Calculations on Ag2MoO2F4 (C2/m, monoclinic) with r²SCAN+rVV10 yield a silver 4d occupation number per atom of 9.9, a band center ε_4d − E_VBM of occupied Ag states of -1.52 eV, a molybdenum 4d occupation number per atom of 3.2, a band center ε_4d − E_VBM of occupied Mo states of -5.68 eV, an oxygen 2p occupation number per atom of 4.8 and a band center ε_2p − E_VBM of occupied O states of -2.94 eV.